CuBiOTe [P4/nmm, tetragonal]
functional: PW91
remark: doubtful
DOS within ~0.4 eV of E_F: 0.132 states/eV per atom

Nb₄AsP₃ [C2, monoclinic], neutral P vacancy (V_P) (site 1 of 2), 32-atom cell
functional: PBE
DOS within ~0.4 eV of E_F: 0.409 states/eV per atom

TaNbTiVO₈ [Cm, monoclinic]
functional: r2SCAN
DOS within ~0.4 eV of E_F: 0.279 states/eV per atom
spin polarisation in the vicinity of the Fermi level: 56.27 %
highest spin moment of any atom: 1.463 μB

CoNi₂Si₆ [Immm, orthorhombic], neutral Ni self-interstitial (Niᵢ), 36-atom cell
functional: PBEsol
DOS within ~0.4 eV of E_F: 0.208 states/eV per atom

Al4HfZrC5 [R3m], Zn substituting for Al (site 1 of 4), 1 in 12
functional: PBEsol
DOS within ~0.4 eV of E_F: 0.201 states/eV per atom

Cu₆Ir₃Pt [P6̄m2, hexagonal]
functional: PBEsol
DOS within ~0.4 eV of E_F: 0.869 states/eV per atom

WTaO4 [P-421m], N substituting for O (next to 2 Ta and 1 W), 1 in 16
functional: r2SCAN+rVV10
DOS within ~0.4 eV of E_F: 0.336 states/eV per atom

Pt₆GeGa₂ [P6̄, hexagonal]
functional: r2SCAN
DOS within ~0.4 eV of E_F: 0.401 states/eV per atom

WMoGe₂Si₂ [Cm, monoclinic]
functional: r2SCAN
DOS within ~0.4 eV of E_F: 0.153 states/eV per atom

R8 Ge [R3̄, rhombohedral], under +2.4% of biaxial strain in the (0001) plane
functional: optB88-vdW
DOS within ~0.4 eV of E_F: 0.208 states/eV per atom

Ba₃Al₂Si₂ [Immm, orthorhombic], Ge at the Si position (Ge_Si), 10% Ge
functional: PBE
DOS within ~0.4 eV of E_F: 0.458 states/eV per atom

Sn₂GeSi₅ [R3m, rhombohedral], neutral antisite Sn on the Ge sublattice (Sn_Ge), 32-atom cell
functional: r2SCAN
DOS within ~0.4 eV of E_F: 0.045 states/eV per atom

MoAl₅ [P6₃22, hexagonal]
functional: PBE
DOS within ~0.4 eV of E_F: 0.191 states/eV per atom

rock-salt ScP [Fm3̄m, cubic]
functional: PBEsol
remark: doubtful
DOS within ~0.4 eV of E_F: 0.140 states/eV per atom

Ti2Ru3RhAl2 [I-4m2], neutral Ru-on-Rh antisite, 32-atom cell
functional: PBE
remark: doubtful
DOS within ~0.4 eV of E_F: 0.497 states/eV per atom

WAl₅ [P6₃22, hexagonal]
functional: revTPSS
DOS within ~0.4 eV of E_F: 0.186 states/eV per atom

SrPd₂As₂ [I4/mmm, tetragonal], Ba at the Sr position (Ba_Sr), 1 in 5
functional: PBE
DOS within ~0.4 eV of E_F: 0.471 states/eV per atom

purple plague (AuAl2) [Fm-3m]
functional: revPBE
DOS within ~0.4 eV of E_F: 0.301 states/eV per atom

Ag₃Sb [Pmmn, orthorhombic], Pb at the Ag position (Pb_Ag) (site 1 of 2), 8.33% Pb
functional: revPBE
DOS within ~0.4 eV of E_F: 0.287 states/eV per atom

TaSi₅C₆ [P3m1, trigonal]
functional: r2SCAN
remark: doubtful: the average over energy may be far from the value at the Fermi level itself, and can even change the other way
DOS within ~0.4 eV of E_F: 0.155 states/eV per atom

MoN [P63/mmc], neutral N vacancy, 32-atom cell
functional: PBE
remark: doubtful: the k-mesh, or the interpolation on it, may be too coarse
DOS within ~0.4 eV of E_F: 0.438 states/eV per atom

Ti3AlC [Pm-3m], neutral C-on-Al antisite, 35-atom cell
functional: PBEsol
DOS within ~0.4 eV of E_F: 0.655 states/eV per atom

Ti₅Se₄ [I4/m, tetragonal], neutral Ti self-interstitial (Tiᵢ), 27-atom cell
functional: r2SCAN+rVV10
DOS within ~0.4 eV of E_F: 0.687 states/eV per atom

LaIrSi₃ [I4mm, tetragonal]
functional: rSCAN
DOS within ~0.4 eV of E_F: 0.286 states/eV per atom

BaPd₂As₂ [P2/m, monoclinic], neutral Ba self-interstitial (Baᵢ), 30-atom cell
functional: rSCAN
DOS within ~0.4 eV of E_F: 0.365 states/eV per atom

ZrTa₂C₃ [P3̄m1, trigonal], Ti at the Ta position (Ti_Ta), 1 in 8
functional: rSCAN
DOS within ~0.4 eV of E_F: 0.261 states/eV per atom

cubic ZrN, neutral Zr vacancy (V_Zr), 32-atom cell
functional: r2SCAN+SOC
DOS within ~0.4 eV of E_F: 0.313 states/eV per atom

Hf₂TiIrSi₄ [Pm, monoclinic], Zr at the Hf position (Zr_Hf) (site 1 of 2), 25% Zr
functional: r2SCAN+rVV10
DOS within ~0.4 eV of E_F: 0.436 states/eV per atom

PbRu₃O₈ [C2/m, monoclinic], Bi at the Ru position (Bi_Ru) (site 2 of 2), 1 in 6
functional: PBEsol
DOS within ~0.4 eV of E_F: 0.652 states/eV per atom

CoCdAs [P4/nmm, tetragonal], neutral As vacancy (V_As), 24-atom cell
functional: PBEsol
DOS within ~0.4 eV of E_F: 0.708 states/eV per atom
spin polarisation in the vicinity of the Fermi level: -1.23 %
total magnetic moment per cell: 4.518 μB
highest spin moment of any atom: 0.634 μB

Mg6SnAs [Amm2], Ag substituting for Mg (next to 10 Mg and 2 Sn), 16.7% Ag
functional: LDA
DOS within ~0.4 eV of E_F: 0.317 states/eV per atom

Zr₂S₃Se [P3m1, trigonal]
functional: LDA
remark: doubtful
DOS within ~0.4 eV of E_F: 0.302 states/eV per atom